Simulation summary

Calculations on Ca_{Zr}-Ta_{Zr} in monoclinic ZrO2 in P2_1/c, monoclinic (charge -2, spin 1/2, about C1 symmetry, nucleus: Zr with 7 O at 2.07 to 2.27 Å, 3.46 Å from the atom with the most spin) with DD-PBE0 on HSE06 geometries (remark: hardly checked against measurements for such a metal; the isotropic part is numerically unsure by about 3 MHz; the isotropic part lacks core polarization) yield a ⁹¹Zr isotropic hyperfine coupling constant of -5.11 MHz.
With hybrid DFT (HSE06), we obtain for Mg_{Hf}-Y_{Hf} in ordered Hf0.5Zr0.5O2 in Pc, monoclinic (polar orthorhombic phase, Hf and Zr in alternate (001) planes, charge 0, spin 1/2, about C1 symmetry, nucleus: Zr with 7 O at 2.06 to 2.27 Å, 2.1 Å from the atom with the most spin) (remark: a lower, rearranged state exists; the isotropic part is numerically unsure by about 3 MHz; the isotropic part lacks core polarization) a ⁹¹Zr isotropic hyperfine coupling constant of 9.09 MHz.